DFT results

BaMg3La2 (space group P4/mmm, tetragonal), neutral vacancy on the La sublattice (VLa), 24-atom supercell
functional: r²SCAN
density of states within about 0.4 eV of the Fermi level: 1.018 states/eV per atom

Sr2MgPt2Sn3 (space group Cm, monoclinic)
functional: PET-OMat-S (machine-learned potential)
lowest optical phonon at the zone centre (negative if imaginary): 64.41 cm⁻¹

FePt2, (10-10) thin film, approximately 13 Å thick
functional: HSE06
density of states within about 0.2 eV of the Fermi level: 0.405 states/eV per atom
spin polarisation near the Fermi level: -44.69 %
largest spin moment on one atom: 3.667 μB

LaYTl2S4 (space group P2/m, monoclinic), neutral Tl-on-La antisite defect (TlLa), 32-atom supercell
functional: DD-r2SCANH
computed widest gap near the Fermi level: 1.093 eV
computed gap between filled and empty levels: 1.043 eV

Mg2Cd3S5(010) slab (space group Imm2, orthorhombic), film 10.2 angstroms in thickness
functional: PET-OMAD-S (machine-learned potential)
surface energy: 0.6 J/m²

Ag2O3 (space group Fdd2), Pb substituting for Ag, 1 in 12
functional: PBEsol
substitution energy: -2.2 eV

MnFe2Ni2 (space group P4/mmm), (110) surface, 5.2 Å film
functional: r²SCAN
net moment: 2.3 μB per atom

Zr2TaAu2 (space group I4/mmm)
functional: HSE12
computed band gap: 0.0 eV

NiAl3 (space group Pnma), (001) surface, 12.0 Å film
functional: r²SCAN
density of states within about 0.2 eV of the Fermi level: 0.301 states/eV per atom

wurtz-stannite Ag2CdSiS4
functional: PBEsol
onset of strong absorption (10 per μm): 2.835 eV
reflectance at 589 nm: 24.01 %
refractive index at 589 nm: 2.912
extinction coefficient at 589 nm: 0.159
refractive index at 193 nm: 2.166
extinction coefficient at 193 nm: 1.736

Bi2O2Se (space group C2/c, monoclinic)
functional: GW (G0W0 from PBEsol)
computed smallest direct gap: 1.905 eV

Bi2Te2Se (space group C2/m, monoclinic)
functional: HSE06+D3(BJ)
computed band gap: 0.7 eV
experimental value: Bi2Te2Se (R-3m): band gap 0.3 eV